Q: What does RPBE//rev-vdW-DF2 give for N<sub>2</sub>(ads) on Mo(110) with an initial EtCp coverage of 2.3 per nm² (simulation cell of 1.75 nm² in the surface plane) (remark: the same calculation in rev-vdW-DF2 missed its lab check on clean surfaces; the clean surface's cell may differ in width)?
A: The coverage-induced change in adsorption energy from the clean surface (positive if weaker) is 0.54 eV.

Q: What does RPBE//rev-vdW-DF2 give for AlH3(N(CH3)3) adsorbed on Al-terminated RuAl(100) precovered with 1.9 dmbd per nm² (1.61 nm² cell, dmbd: 2,3-dimethylbutadiene) (remark: the same calculation in rev-vdW-DF2 missed its lab check on clean surfaces; the clean surface's cell may differ in width)?
A: The coverage-induced change in adsorption energy from the clean surface (positive if weaker) is 0.30 eV.